Simulation summary

A platinum-for-aluminum substitution in cubic ordered Ga0.75Al0.25P (P-43m) (an ordered alloy) was studied in r²SCAN, where its Bader charge of the Pt atom (defect charge +2) equals -0.24 e, its Bader charge of the Pt atom (defect charge -2) equals -0.42 e and its Bader charge of the Pt atom (defect charge -3) equals -0.55 e.
Within r²SCAN, platinum in an interstitial position in orthorhombic ZrPbO3 is found to have a Bader charge of the Pt atom (defect charge +4) of 0.86 e, a Bader charge of the Pt atom (defect charge +3) of 0.81 e, a Bader charge of the Pt atom (defect charge +2) of 0.68 e, a Bader charge of the Pt atom (defect charge 0) of -0.17 e, a Bader charge of the Pt atom (defect charge -2) of -0.97 e and a Bader charge of the Pt atom (defect charge -4) of -1.16 e.
Platinum in an interstitial position in orthorhombic Si2CN4 (Aea2) was studied in r²SCAN, where its Bader charge of the Pt atom (defect charge +2) equals 0.78 e, its Bader charge of the Pt atom (defect charge 0) equals 0.17 e, its Bader charge of the Pt atom (defect charge -2) equals 0.22 e and its Bader charge of the Pt atom (defect charge -3) equals 0.06 e.